At the DFT (r2SCAN) level, half-Heusler ZrIrAs (space group F-43m) (at 300 K) shows a median free path (heat carriers) of 53 nm, a median speed (heat carriers) of 2.4 km/s and a median lifetime (heat carriers) of 17 ps.